Calculated properties

formula  space group  theory  result
SrSbS3  C2/m, #12  r²SCAN+rVV10  electron effective mass along b 0.055 m₀; effective mass of electrons along the crystallographic a axis 2.1 m₀; me* (⊥ ab) 3.4 m₀
CdHfSiO5  C2/c, #15  r²SCAN shifted to the HSE06 gap  direct absorption edge (α = 1 μm⁻¹) 4.89 eV; computed onset–gap separation (E_onset − E_gap) 0.26 eV; direct absorption edge (α = 10 μm⁻¹) 6.15 eV; direct-transition absorption coefficient α(589 nm) 0.00 per μm; ideal solar cell efficiency for a 0.5 μm thick absorber with direct absorption only 0.0 %
BaSnP  P4/nmm, #129  r²SCAN+rVV10  plasma frequency 3.77 eV; Fermi-surface rms average of vF 7.12 ×10⁵ m/s; ρλ 28.3 ×10⁻¹⁶ Ω m²; minimum plasma frequency 1.88 eV; maximum plasma energy ħω_p 4.42 eV; ρ0λ along the best axis 21.7 ×10⁻¹⁶ Ω m²
ZnF3  R-3c, #167  r2SCAN  reflectance at 450 nm 64 %; reflectance at 550 nm 42 %; reflectance at 633 nm 46 %; reflectance at 650 nm 47 %
InTe (indium monotelluride)  P63/mmc, #194  r²SCAN+rVV10  lightness in the CIE L*a*b* color space 72; color coordinate a* -6; CIE b* -5; C* (CIELAB color) 8
Pt2CuGe  Fmmm  r2SCAN  reflectance at 450 nm 53 %; reflectance at 550 nm 52 %; reflectance at 633 nm 54 %; reflectance at 650 nm 55 %
Li6CuB4O10  P-1, #2  r²SCAN+U  shortest B–O distance 1.34 Å; shortest Li–O distance 1.87 Å; shortest Cu–O distance 1.90 Å
SmGd3Al4O12  Pm, #6  r2SCAN  per-atom electron population of the occupied Sm(5d) states 1.2; centroid of the occupied Sm 5d PDOS (E_VBM = 0) -2.58 eV; per-atom electron population of the occupied Gd(5d) states 1.2; centroid of the occupied Gd 5d PDOS (E_VBM = 0) -2.58 eV; per-atom electron population of the occupied Gd(4f) states 7.1; centroid of the occupied Gd 4f PDOS (E_VBM = 0) -2.29 eV
Fe5Si  C2/m, #12  r2SCAN  computed bandgap energy 0.00 eV
Rb2KAgO2  Pnnm, #58  r²SCAN+rVV10  electron DOS effective mass 0.73 m₀; effective density of states at the conduction band edge at room temperature 1.6e+19 cm⁻³; energy separation between the two lowest conduction bands 0.46 eV; hole effective mass 12 m₀; density-of-states mass md* for holes 16 m₀; valence-band effective DOS at room temperature 1.7e+21 cm⁻³
PtP2O7 (platinum pyrophosphate)  P-1, #2  r²SCAN with spin–orbit coupling  spin-splitting energy ΔE (VB) 0.00 meV; spin-splitting parameter α of the valence band 0.00 eV Å; conduction-electron spin splitting 0.00 meV; spin-splitting coefficient α for conduction electrons 0.00 eV Å
Zn5Ga2Al2  Imma, #74  r2SCAN  mean atomic volume 16.2 Å3/atom